Formula	Theory	Remark	Result
rhombohedral NiS(11-20)/zinc-blende ZnTe(110) interface	r2SCAN+rVV10	this method failed a lab check: work of separation	work of separation 0.38 J/m²
Os(0001) on Ta2O5(100) (B-type pentoxide structure)	r2SCAN+rVV10	this method failed a lab check: a work of adhesion's change between two substrates	work of separation 1.21 J/m²; work of adhesion (at most twice the metal's surface energy) 1.21 J/m²; contact angle 132 degrees
cubic CdSe(110)/tetragonal CdSiAs2(101) interface	r2SCAN+rVV10	-	work of separation 0.69 J/m²; shortest distance across 2.33 Å; interface dipole 0.54 eV
R-3m SrSn2As2(0001) on Pm-3m NbRh3(111)	r2SCAN+rVV10	-	work of separation 2.05 J/m²; shortest distance across 2.53 Å; contact potential -1.37 eV